Simulation summary

Crystal  Space group  Functional  Largest lasting moment of a d shell in the paramagnet [μB]  Largest instantaneous moment of a d shell [μB]  Mass enhancement of the quasiparticles
TaWV2Ge2  P4mm  PBEsol+DMFT  0.146  1.804  1.128